## first intermediate in the aqueous cleavage of the Si-H bond of Si(OH)3-H by acid hydrolysis with H3O⁺, 3 further explicit waters, etchant at 1 mol/L, associative path; at this point: adduct
ωB97M-V/SMD//B3LYP-D4 results
Wiberg bond order between the central Si and the leaving H: 0.83
IAO partial charge of the central Si: 1.66 e
intrinsic atomic orbital (IAO) charge of the departing hydrogen: -0.22 e

## intermediate in the aqueous cleavage of the Si-H bond of Si(OH)-H on an edge of a ten-atom cage cut from silicon and capped with H, as on a (100) face (a cluster model of silicon) by HF with H3O⁺, 3 further explicit waters, etchant at 1 mol/L, its parts already together, associative path; at this point: adduct
ωB97M-V/SMD//B3LYP-D4 results
Wiberg bond order between the central Si and the leaving H: 0.93
IAO partial charge of the central Si: 0.71 e
intrinsic atomic orbital (IAO) charge of the departing hydrogen: -0.12 e
Wiberg bond index of the newly formed Si–F bond: 0.44